DFT results

formula & space group & case & functional & remark & result \\
\hline
AlN & - & N-site Se (SeN), global-minimum configuration found for each charge state & DD-r2SCAN & not checked against measurements & relaxation volume of the defect with charge 0 17.8 Å^3; slope of the defect formation energy versus biaxial strain in the (001) plane (tensile positive) for charge state 0 -328 meV/%; minimum ∂E$_{form}$/∂ε over orientations, uniaxial tension along [100] with lateral relaxation, charge state 0 -123 meV/%; strain derivative of the defect formation energy for uniaxial stress along [100] (tensile strain positive), charge state 0, maximum over defect orientations -105 meV/% \\
bixbyite In$_{2}$O$_{3}$ & - & defect pair of In-site Hf and an In monovacancy (HfIn–VIn), in the most stable geometry along its diffusion pathway & DFT-HSE06 & not checked against measurements & trace of the relaxation volume tensor for q = -2, E$_{F}$ at the VBM 5.2 Å^3; relaxation volume ΔV$_{rel}$ of the -2 charge state, Fermi energy at the conduction band edge -6.7 Å^3 \\
monoclinic HfO$_{2}$ & P2$_{1}$/c, #14 & defect pair of Hf-site W and an O monovacancy (WHf–VO), global-minimum configuration found for each charge state & DFT-HSE06 & not checked against measurements & trace of the relaxation volume tensor for q = -1, E$_{F}$ at the VBM -0.3 Å^3; relaxation volume ΔV$_{rel}$ of the -1 charge state, Fermi energy at the conduction band edge -0.3 Å^3 \\
InGaZnO4 & P2/m & N on O's site, with its cations ordered, in its lowest form at each charge & DFT-r2SCAN & not checked against measurements & trace of the relaxation volume tensor for q = -1, E$_{F}$ at the VBM 0.7 Å^3; relaxation volume ΔV$_{rel}$ of the -1 charge state, Fermi energy at the conduction band edge -2.4 Å^3; ∂E^f/∂ε$_{biax}$, (001) plane, tensile ε > 0, q = -1, E$_{F}$ = VBM -63 meV/%; first derivative of the defect formation energy with respect to tensile strain, [100] uniaxial stress, q = -1, Fermi level pinned at the top of the valence band -16 meV/% \\
monoclinic O$_{2}$Zr & - & Ge interstitial defect (Ge$_{\mathrm{i}}$), in the most stable geometry along its diffusion pathway & DFT-HSE06 & a rival form or path lies close; not checked against measurements & trace of the relaxation volume tensor for q = +4, E$_{F}$ at the VBM 13.0 Å^3; relaxation volume ΔV$_{rel}$ of the +4 charge state, Fermi energy at the conduction band edge 10.7 Å^3 \\
Si & - & Zn interstitial defect (Zn$_{\mathrm{i}}$), in the most stable geometry along its diffusion pathway & DFT-HSE06 & the same calculation in r2SCAN missed its lab check & relaxation volume of the defect with charge 0 10.3 Å^3 \\
beta-Ga$_{2}$O$_{3}$ & - & N interstitial defect (N$_{\mathrm{i}}$), in the most stable geometry along its diffusion pathway & DFT-r2SCAN & a rival form or path lies close; not checked against measurements & trace of the relaxation volume tensor for q = +3, E$_{F}$ at the VBM 9.9 Å^3; relaxation volume ΔV$_{rel}$ of the +3 charge state, Fermi energy at the conduction band edge 31.5 Å^3 \\
BAs & F-43m & P on As's site at the coherent twin boundary on (111), a rotation twin, charge 0 & r2SCAN (VASP) & - & ΔV$_{rel}$ at a site remote from the fault plane -4.5 Å^3 \\
B2 RuAl & Pm-3m & Ti on Al's site & DFT-r2SCAN & not checked against measurements & V$_{rel}$ 2.3 Å^3; strain derivative of the formation energy under tensile biaxial strain in the (001) plane -34 meV/%; ∂E$_{form}$/∂ε for [100] uniaxial loading with free lateral relaxation, tensile strain positive -12 meV/% \\
alpha-Ti & P63/mmc & Cu on Ti's site & RPBE & the same calculation in PBEsol missed its lab check & V$_{rel}$ -5.9 Å^3; strain derivative of the formation energy under tensile biaxial strain in the (001) plane 54 meV/%; ∂E$_{form}$/∂ε for [100] uniaxial loading with free lateral relaxation, tensile strain positive 16 meV/% \\
monoclinic HfO$_{4}$Zr & Pc, #7 & defect pair of Hf-site Ti and a H interstitial defect (Ti$_{\mathrm{Hf}}$–H$_{\mathrm{i}}$), ordered alloy, lowest-energy configuration for each charge state & DD-r2SCAN & not checked against measurements & relaxation volume of the defect with charge 0 -0.3 Å^3 \\
4H-CSi & P6$_{3}$mc, #186 & defect pair of Si-site P and a C monovacancy (PSi–VC), global-minimum configuration found for each charge state & DFT-r2SCAN & not checked against measurements & trace of the relaxation volume tensor for q = -1, E$_{F}$ at the VBM -2.0 Å^3; relaxation volume ΔV$_{rel}$ of the -1 charge state, Fermi energy at the conduction band edge -2.4 Å^3; ∂E^f/∂ε$_{biax}$, (001) plane, tensile ε > 0, q = -1, E$_{F}$ = VBM 138 meV/%; strain derivative of the defect formation energy for uniaxial stress along [100] (tensile strain positive), charge state -1, E$_{F}$ at the VBM, minimum over defect orientations -76 meV/%; upper limit over orientations of the formation energy vs. tensile strain slope, uniaxial stress along [100], charge -1, Fermi energy at the valence band edge 176 meV/% \\